GGA-PBEsol predicts that the InGeGaTe3(11-20) surface (space group P3m1) (6.3 Å thick film) has a mean distance to the closest neighbouring atom of 2.758 Å, a slab thickness between the outermost nuclei of 5.118 Å and a minimum nearest-neighbour distance of 2.534 Å. r²SCAN gives the PtSbAs(100) surface (space group P21/c) (12.5 Å thick film) a mean distance to the closest neighbouring atom of 2.505 Å, a slab thickness between the outermost nuclei of 10.57 Å and a minimum nearest-neighbour distance of 2.398 Å. HSE gives the CASN(100) surface (space group P21) (9.8 Å thick film) a mean distance to the closest neighbouring atom of 1.861 Å, a slab thickness between the outermost nuclei of 8.226 Å and a minimum nearest-neighbour distance of 1.715 Å. HSE gives the Cu4ZrS4(001) surface (space group I-42m) (16.0 Å thick film) a mean distance to the closest neighbouring atom of 2.341 Å, a slab thickness between the outermost nuclei of 13.57 Å and a minimum nearest-neighbour distance of 2.268 Å. r²SCAN predicts that the Ca5Mg(11-20) surface (space group P-6m2) (5.7 Å thick film) has a mean distance to the closest neighbouring atom of 3.562 Å, a slab thickness between the outermost nuclei of 3.955 Å and a minimum nearest-neighbour distance of 3.166 Å. HSE predicts that the (110) surface of LiCl (space group F-43m) (11.5 Å film) has a mean distance to the closest neighbouring atom of 2.317 Å, a slab thickness between the outermost nuclei of 9.723 Å and a minimum nearest-neighbour distance of 2.261 Å. HSE predicts that the TlTaSe3(010) surface (space group Pnma) (5.4 Å thick film) has a mean distance to the closest neighbouring atom of 2.496 Å, a slab thickness between the outermost nuclei of 6.921 Å and a minimum nearest-neighbour distance of 2.292 Å. r²SCAN predicts that the (110) surface of Pt2Ni3Al5 (space group P4/mmm) (6.3 Å film) has a mean distance to the closest neighbouring atom of 2.483 Å, a slab thickness between the outermost nuclei of 4.363 Å and a minimum nearest-neighbour distance of 2.384 Å. GGA-PBEsol predicts that the (110) surface of UTi2O6 (space group C2/m) (13.7 Å film) has a mean distance to the closest neighbouring atom of 1.906 Å, a slab thickness between the outermost nuclei of 12.79 Å and a minimum nearest-neighbour distance of 1.805 Å. r²SCAN predicts that the (001) surface of ScHfNi (space group Pnma) (7.6 Å film) has a mean distance to the closest neighbouring atom of 2.481 Å, a slab thickness between the outermost nuclei of 6.469 Å and a minimum nearest-neighbour distance of 2.392 Å. r²SCAN predicts that the TiVCoAl(110) surface (space group F-43m) (6.3 Å thick film) (remark: doubtful) has a mean distance to the closest neighbouring atom of 2.518 Å, a slab thickness between the outermost nuclei of 4.499 Å and a minimum nearest-neighbour distance of 2.419 Å. r²SCAN predicts that the KBaBi(11-20) surface (space group P63/mmc) (12.1 Å thick film) has a mean distance to the closest neighbouring atom of 3.575 Å, a slab thickness between the outermost nuclei of 9.535 Å and a minimum nearest-neighbour distance of 3.418 Å. HSE gives the K2HgGeSe4(100) surface (space group I-42m) (11.9 Å thick film) a mean distance to the closest neighbouring atom of 2.657 Å, a slab thickness between the outermost nuclei of 10.78 Å and a minimum nearest-neighbour distance of 2.376 Å. GGA-PBEsol predicts that the (100) surface of CsMgBi (space group P4/nmm) (12.5 Å film) has a mean distance to the closest neighbouring atom of 3.209 Å, a slab thickness between the outermost nuclei of 10.55 Å and a minimum nearest-neighbour distance of 2.846 Å. GGA-PBEsol gives the Fe3Co2Pt4(100) surface (space group C2/m) (7.9 Å thick film) a mean distance to the closest neighbouring atom of 2.506 Å, a slab thickness between the outermost nuclei of 6.319 Å and a minimum nearest-neighbour distance of 2.467 Å. r²SCAN gives the Y3PdAl5(10-10) surface (space group P-62m) (12.1 Å thick film) a mean distance to the closest neighbouring atom of 2.775 Å, a slab thickness between the outermost nuclei of 10.86 Å and a minimum nearest-neighbour distance of 2.689 Å. r²SCAN predicts that the (001) surface of Cr2Co (space group I4/mmm) (11.1 Å film) has a mean distance to the closest neighbouring atom of 2.423 Å, a slab thickness between the outermost nuclei of 9.082 Å and a minimum nearest-neighbour distance of 2.423 Å. HSE predicts that the Tl2SeBr6(101) surface (space group I4/m) (11.8 Å thick film) has a mean distance to the closest neighbouring atom of 2.744 Å, a slab thickness between the outermost nuclei of 9.210 Å and a minimum nearest-neighbour distance of 2.498 Å. r²SCAN predicts that the ScPtGe(001) surface (space group Pnma) (7.4 Å thick film) has a mean distance to the closest neighbouring atom of 2.556 Å, a slab thickness between the outermost nuclei of 6.021 Å and a minimum nearest-neighbour distance of 2.444 Å. r²SCAN predicts that the (10-10) surface of Ca3ZnAl3Sn2 (space group P-62m) (18.8 Å film) has a mean distance to the closest neighbouring atom of 2.884 Å, a slab thickness between the outermost nuclei of 17.77 Å and a minimum nearest-neighbour distance of 2.781 Å. r²SCAN gives the RuCoCu2Al6(11-20) surface (space group P3m1) (8.2 Å thick film) a mean distance to the closest neighbouring atom of 2.429 Å, a slab thickness between the outermost nuclei of 6.357 Å and a minimum nearest-neighbour distance of 2.314 Å. GGA-PBEsol predicts that a (11-20)-oriented film of CaLa2P (thickness ≈ 8 Å, indices referred to the ordered cell, Ba substituted for the outermost Ca) has a mean distance to the closest neighbouring atom of 3.075 Å, a thickness excluding van der Waals radii of 6.402 Å and a nearest-neighbour distance from a substitution site to the rest of the slab of 4.088 Å. r²SCAN gives the Y5PtTe4(110) surface (space group I4/mmm) (11.9 Å thick film) a mean distance to the closest neighbouring atom of 2.906 Å, a slab thickness between the outermost nuclei of 9.769 Å and a minimum nearest-neighbour distance of 2.646 Å. HSE gives the lithium zirconate(100) surface (space group Cmmm) (10.5 Å thick film) a mean distance to the closest neighbouring atom of 1.984 Å, a slab thickness between the outermost nuclei of 8.584 Å and a minimum nearest-neighbour distance of 1.818 Å.